First-principles data

compound & system & theory & remark & ΔE_uptake of the ligand [eV] \\
\hline
F-covered monoclinic ZrO₂(1̄11), 18.0 F atoms/nm² & reaction ZrH* + F* + SiH4(g) → ZrH2* + SiH3F(g) at a top Zr atom (originally bonded to already come out onto the surface, 6.4 Å from its site, and has 6 F), in a rebuilt form of the surface, 1.33 nm² cell & rev-vdW-DF2//r2SCAN+rVV10 & not checked against measurements; includes a rearrangement of the surface; the surface has many rebuilt forms, and lower ones may exist; the surface is metastable, as it has a lower form & 0.62 \\